## gas-phase ion-pair formation e⁻ + Zr(MeCp)2(OMe) → Zr(MeCp)(OMe)⁺ + MeCp⁻ + e⁻
PBE0-D3(BJ)//ωB97X-D3(BJ) results
remark: not checked against measurements
thermochemical threshold at 0 K: 8.34 eV

## gas-phase ion-pair formation e⁻ + GeMe3(acac) → GeMe2(acac)⁺ + CH3⁻ + e⁻, acac: acetylacetonato
B2GP-PLYP-D3(BJ)//ωB97X-D3(BJ) results
remark: not checked against measurements
thermochemical threshold at 0 K: 7.54 eV

## gas-phase ion-pair formation e⁻ + Ti(MeCp)Cl3 → TiCl3⁻ + MeCp⁺ + e⁻
r²SCAN-D4//ωB97X-D3(BJ) results
remark: not checked against measurements; a ground state's spin is unsure
thermochemical threshold at 0 K: 9.21 eV

## dissociative electron attachment to gas-phase GeF3(NH2) yielding GeF2(NH2)⁻ + F
r²SCAN-D4//ωB97X-D3(BJ) results
remark: not checked against measurements
thermochemical threshold at 0 K: 2.58 eV

## F⁻ formation from gaseous IrOF2 by electron-induced ion-pair dissociation, leaving IrOF⁺
B2GP-PLYP-D3(BJ)//ωB97X-D3(BJ) results
remark: not checked against measurements; spin-contaminated
thermochemical threshold at 0 K: 10.54 eV

## reaction AlH(CF3)(g) + e⁻ → AlH⁺(g) + CF3⁻(g) + e⁻
ωB97M-V//ωB97X-D3(BJ) results
remark: not checked against measurements
thermochemical threshold at 0 K: 8.17 eV

## reaction SnH(g) + e⁻ → Sn⁺(g) + H⁻(g) + e⁻
CCSD(T)//ωB97X-D3(BJ) results
remark: not checked against measurements
thermochemical threshold at 0 K: 8.93 eV

## gas-phase Sb(SH)⁺ production via e⁻ + Sb(SH)2 → Sb(SH)⁺ + SH + 2e⁻
ωB97M-V//ωB97X-D3(BJ) results
remark: not checked against measurements
thermochemical threshold at 0 K: 10.30 eV

## Cl⁻ formation from gaseous SiFClI2 by electron-induced ion-pair dissociation, leaving SiFI2⁺
r²SCAN-D4//ωB97X-D3(BJ) results
remark: not checked against measurements
thermochemical threshold at 0 K: 8.50 eV

## gas-phase dissociative electron attachment e⁻ + EtCpH → C6H7⁻ (SMILES [CH2]C1=CC=CC1) + CH3, parent molecule: 1-ethylcyclopentadiene
CCSD(T)//ωB97X-D3(BJ) results
remark: not checked against measurements
thermochemical threshold at 0 K: 2.42 eV

## the gas-phase dissociative ionization e⁻ + ScCl2Br → ScClBr⁺ + Cl + 2 e⁻
B2GP-PLYP-D3(BJ)//ωB97X-D3(BJ) results
remark: not checked against measurements
thermochemical threshold at 0 K: 12.26 eV

## gas-phase dissociative electron attachment e⁻ + SnH3(OiPr) → SnH2(OiPr) + H⁻
PBE0-D3(BJ)//ωB97X-D3(BJ) results
remark: not checked against measurements
thermochemical threshold at 0 K: 2.40 eV